{"formula": "Pca2_1 HfO2 (001) slab in vacuum (6 cation layers)", "case": "without surface passivation, polar axis along [001], surfaces designated by the film's polarization as cut", "xc": "one-shot HSE06 on r²SCAN+rVV10 orbitals and geometries", "remark": "not checked against measurements; the film left that phase as it relaxed, and what it became depends on the search; the k-mesh can miss a band edge", "ionisation energy (polarization's positive face) [eV]": 8.19, "ionisation energy (polarization's negative face) [eV]": 8.19, "electron affinity (polarization's positive face) [eV]": 2.76, "electron affinity (polarization's negative face) [eV]": 2.76, "calculated band gap (counting any surface states) [eV]": 5.43}